| crystal | space group | case | method | result | measured |
|---|---|---|---|---|---|
| monoclinic chromic chloride | - | nanosheet, 1 layer | DFT (LDA) | ionisation energy 6.48 eV | - |
| gallium monoselenide | P$\bar{6}$m2 | nanosheet, 2 layers | revPBE+D3(BJ) | electron affinity (EA) 3.81 eV | GaSe (phase not stated): electron affinity 3.35 eV |
| CoAg$_{2}$Cu | P4mm | (110) surface, 3.8 Å film | DFT-PBEsol | avg. NN distance r$_{NN}$ 2.457 Å; film thickness measured between the outermost atomic centers 2.121 Å; shortest interatomic distance 2.303 Å | - |
| ordered Sc$_{0.25}$Al$_{0.75}$N | Pm$\bar{3}$m | - | PET-MAD-S 1.6 (machine-learned potential) | isotropic shear modulus μ (Hill approximation) 203.4 GPa; VRH-averaged elastic modulus E 476.9 GPa; enthalpy of mixing ΔH$_{mix}$ from the Fm$\bar{3}$m end members ScN and AlN 153.3 meV per atom; ν$_{VRH}$ 0.172; aggregate compressional wave velocity V$_{P}$ 11.15 km s⁻¹; polycrystalline shear wave velocity 7.017 km s⁻¹ | - |